{"formula": "orthorhombic Co₄Pt₂Ni₂AlSi₃", "sg": "Fmm2", "xc": "DFT-PBEsol", "ρ [g cm⁻³]": 9.113, "mean NN distance [Å]": 2.303, "unit-cell edge length a [Å]": 7.585, "b lattice parameter [Å]": 7.629, "c-axis lattice parameter [Å]": 10.76, "mean nearest-neighbour (NN) distance of silicon for a coordination number of 8 [Å]": 2.314}
{"formula": "rhombohedral CdAl₄P₄S", "sg": "R3m", "xc": "DFT-HSE06", "ρ [g cm⁻³]": 2.935, "mean NN distance [Å]": 2.369, "unit-cell edge length a [Å]": 3.903, "c-axis lattice parameter [Å]": 48.42, "S-site bond length averaged over the 4 nearest neighbours [Å]": 2.475}
{"formula": "monoclinic Ag₄InBi₃Sb₄", "sg": "Pm", "xc": "DFT-PBEsol", "ρ [g cm⁻³]": 9.525, "mean NN distance [Å]": 2.962, "unit-cell edge length a [Å]": 7.106, "b lattice parameter [Å]": 5.724, "c-axis lattice parameter [Å]": 7.117, "conventional unit cell angle β [deg]": 90.94}
{"formula": "tetragonal Ti₂ZnNi₃Al₂", "sg": "P4̄m2", "xc": "DFT-r2SCAN", "ρ [g cm⁻³]": 6.261, "mean NN distance [Å]": 2.546, "unit-cell edge length a [Å]": 4.184, "c-axis lattice parameter [Å]": 5.926, "Zn-site bond length averaged over the 8 nearest neighbours [Å]": 2.593}
{"formula": "trigonal LuGa₃Al₂P₆", "sg": "P3m1", "xc": "DFT-r2SCAN", "ρ [g cm⁻³]": 3.980, "mean NN distance [Å]": 2.393, "unit-cell edge length a [Å]": 3.908, "c-axis lattice parameter [Å]": 19.68, "Lu-site bond length averaged over the 4 nearest neighbours [Å]": 2.594}
{"formula": "orthorhombic Nb₅Ag", "sg": "Cmmm", "xc": "DFT-r2SCAN", "ρ [g cm⁻³]": 8.878, "mean NN distance [Å]": 2.797, "unit-cell edge length a [Å]": 4.687, "b lattice parameter [Å]": 13.54, "c-axis lattice parameter [Å]": 3.374, "Ag-site bond length averaged over the 14 nearest neighbours [Å]": 3.052}
{"formula": "orthorhombic Mg₂Cd₄S₅Se", "sg": "Pmm2", "xc": "DFT-HSE06", "ρ [g cm⁻³]": 5.124, "mean NN distance [Å]": 2.665, "unit-cell edge length a [Å]": 3.829, "b lattice parameter [Å]": 5.418, "c-axis lattice parameter [Å]": 11.52, "Cd-site bond length averaged over the 6 nearest neighbours [Å]": 2.730}
{"formula": "monoclinic ScInCl₄Br₂", "sg": "C2", "xc": "HSE06+D3", "ρ [g cm⁻³]": 3.300, "mean NN distance [Å]": 2.537, "unit-cell edge length a [Å]": 6.457, "b lattice parameter [Å]": 11.54, "c-axis lattice parameter [Å]": 6.536, "conventional unit cell angle β [deg]": 107.6}
{"formula": "cubic MnZrF6", "sg": "Fm-3m", "case": "-1% biaxial strain in the (001) plane", "xc": "DFT-HSE06", "ρ [g cm⁻³]": 3.124, "mean NN distance [Å]": 2.013, "shortest F nearest-neighbour distance [Å]": 2.000, "longest F bond length in the first coordination shell [Å]": 2.134, "εzz (z normal to the (001) plane) [%]": 0.345, "observed": "unstrained MnZrF6 (cubic, ordered ReO3 type, Fm-3m): density = 3.177 g/cm³ (X-ray density)"}
{"formula": "orthorhombic Rh₂In₃Sn", "sg": "Fmm2", "xc": "DFT-PBEsol", "ρ [g cm⁻³]": 9.549, "mean NN distance [Å]": 2.762, "unit-cell edge length a [Å]": 5.700, "b lattice parameter [Å]": 8.987, "c-axis lattice parameter [Å]": 9.084, "mean nearest-neighbour (NN) distance of tin for a coordination number of 15 [Å]": 3.220}
{"formula": "orthorhombic Na₃Sr₃Zn₃BiAs₂", "sg": "Imm2", "xc": "DFT-r2SCAN", "ρ [g cm⁻³]": 4.629, "mean NN distance [Å]": 3.130, "unit-cell edge length a [Å]": 5.309, "b lattice parameter [Å]": 15.96, "c-axis lattice parameter [Å]": 7.508, "mean nearest-neighbour (NN) distance of bismuth for a coordination number of 8 [Å]": 3.374}
{"formula": "Rb2Li2HfSe4", "sg": "C222", "xc": "DFT-r2SCAN", "ρ [g cm⁻³]": 4.172, "mean NN distance [Å]": 2.784, "unit-cell edge length a [Å]": 6.266, "b lattice parameter [Å]": 13.82, "c-axis lattice parameter [Å]": 6.242, "mean nearest-neighbour (NN) distance of rubidium for a coordination number of 16 [Å]": 3.954}
{"formula": "tetragonal BeAg₂TiSe₄", "sg": "I4̄", "xc": "DFT-r2SCAN", "ρ [g cm⁻³]": 5.239, "mean NN distance [Å]": 2.363, "unit-cell edge length a [Å]": 5.857, "c-axis lattice parameter [Å]": 10.87, "Ti-site bond length averaged over the 4 nearest neighbours [Å]": 2.405}
{"formula": "trigonal HfAlSi", "sg": "P3₂12", "xc": "DFT-r2SCAN", "ρ [g cm⁻³]": 7.499, "mean NN distance [Å]": 2.718, "unit-cell edge length a [Å]": 5.095, "c-axis lattice parameter [Å]": 6.901, "Hf-site bond length averaged over the 12 nearest neighbours [Å]": 2.950}
{"formula": "tetragonal ordered Ti₀.₅Hf₀.₅CuGe₂", "sg": "P4mm", "xc": "DFT-r2SCAN", "ρ [g cm⁻³]": 8.624, "mean NN distance [Å]": 2.573, "unit-cell edge length a [Å]": 3.724, "c-axis lattice parameter [Å]": 8.939, "Hf-site bond length averaged over the 12 nearest neighbours [Å]": 2.895}
{"formula": "monoclinic ordered Ga₀.₅Al₀.₅Sb", "sg": "C2/m", "xc": "DFT-r2SCAN", "ρ [g cm⁻³]": 4.779, "mean NN distance [Å]": 2.594, "unit-cell edge length a [Å]": 14.55, "b lattice parameter [Å]": 4.365, "c-axis lattice parameter [Å]": 7.558, "conventional unit cell angle β [deg]": 100.0}
{"formula": "monoclinic Ca₂CoNi₂", "sg": "C2/m", "xc": "DFT-PBEsol", "remark": "not the ground state", "ρ [g cm⁻³]": 4.917, "mean NN distance [Å]": 2.582, "unit-cell edge length a [Å]": 6.342, "b lattice parameter [Å]": 8.766, "c-axis lattice parameter [Å]": 4.043, "conventional unit cell angle β [deg]": 129.6}
{"formula": "rhombohedral SnCd₃S₂Se₂", "sg": "R3m", "xc": "DFT-r2SCAN", "ρ [g cm⁻³]": 6.218, "mean NN distance [Å]": 2.799, "unit-cell edge length a [Å]": 4.004, "c-axis lattice parameter [Å]": 39.13, "Sn-site bond length averaged over the 6 nearest neighbours [Å]": 2.920}
{"formula": "tetragonal MgCuZn", "sg": "I4mm", "xc": "DFT-r2SCAN", "ρ [g cm⁻³]": 5.718, "mean NN distance [Å]": 2.577, "unit-cell edge length a [Å]": 3.070, "c-axis lattice parameter [Å]": 9.442, "Cu-site bond length averaged over the 14 nearest neighbours [Å]": 2.839}
{"formula": "BaAgSn", "sg": "P-6m2", "xc": "DFT-r2SCAN", "ρ [g cm⁻³]": 6.380, "mean NN distance [Å]": 3.127, "unit-cell edge length a [Å]": 4.987, "c-axis lattice parameter [Å]": 4.397, "Ag-site bond length averaged over the 3 nearest neighbours [Å]": 2.879}
{"formula": "B5N4P", "sg": "Imm2", "xc": "DFT-r2SCAN", "ρ [g cm⁻³]": 3.368, "mean NN distance [Å]": 1.608, "unit-cell edge length a [Å]": 2.691, "c-axis lattice parameter [Å]": 3.802}
{"formula": "monoclinic BaSr₂MgTe₄", "sg": "P2/m", "xc": "DFT-r2SCAN", "ρ [g cm⁻³]": 4.798, "mean NN distance [Å]": 3.256, "unit-cell edge length a [Å]": 8.147, "b lattice parameter [Å]": 4.686, "c-axis lattice parameter [Å]": 8.150, "conventional unit cell angle β [deg]": 109.5}
{"formula": "tetragonal Hf₂Ti₂O", "sg": "P4/mmm", "xc": "DFT-r2SCAN", "ρ [g cm⁻³]": 9.676, "mean NN distance [Å]": 2.322, "unit-cell edge length a [Å]": 4.254, "c-axis lattice parameter [Å]": 4.444, "Ti-site bond length averaged over the 2 nearest neighbours [Å]": 2.127}
{"formula": "trigonal SiAsH", "sg": "P3m1", "xc": "r²SCAN+D3(BJ)", "ρ [g cm⁻³]": 3.016, "mean NN distance [Å]": 1.775, "unit-cell edge length a [Å]": 3.653, "c-axis lattice parameter [Å]": 4.955, "As-site bond length averaged over the 3 nearest neighbours [Å]": 2.359}